We ran HSE06 on a vanadium-for-W substitution in WO3 (P2_1/c, no. 14) (remark: this charge state isn't settled) and found that its minimum V–O interatomic distance in charge state +3 is 1.62 Å, its V off-site displacement, q = +3 is 0.72 Å, its minimum V–O interatomic distance in charge state +2 is 1.63 Å, its V off-site displacement, q = +2 is 0.56 Å, its minimum V–O interatomic distance in charge state -1 is 1.62 Å and its V off-site displacement, q = -1 is 0.23 Å.
When vanadium (V, which isn't a vacancy) on Nb's site in ferroelectric LiNbO3 (R3c) is calculated with DD-RSH-CAM, the minimum V–O interatomic distance in charge state -3 is 1.96 Å and the V off-site displacement, q = -3 is 0.08 Å.